formula	symmetry	functional	result
wurtzite MgSe (10-10) surface	-	r2SCAN	ionization potential (IP) 6.42 eV
rock salt MgS	-	HSE06	computed electronic band gap 3.80 eV
Mg2ZnTe3 (110) surface	Cmc21, #36	r2SCAN+rVV10	specific surface energy 0.40 J m⁻²
SrV4O9	P4/n, #85	HSE06, on the structure from r2SCAN+U	electronic part of the relative permittivity (εel) 3.52
Sr2PdO3	Immm, #71	r2SCAN+rVV10	interband spacing to the next-higher band at the electron band edge 2.96 eV; minimum splitting between the top two valence bands near the VBM 0.05 eV; minimum eigenvalue of the hole effective-mass tensor 0.64 m₀; energy separation between the VBM and the opposite-spin valence band edge 0.00 eV; separation ΔE between the top valence band and the next lower band at the hole band edge 0.39 eV
Er2NiS	Cmcm, #63	r2SCAN	rigidity modulus 47 GPa; E-modulus 121 GPa
SrCdTl	C2/m	r2SCAN	electrical resistivity at 300 K 42.1 μΩ-cm
CaRhP (210) surface	P213, #198	r2SCAN	vacuum work function 3.76 eV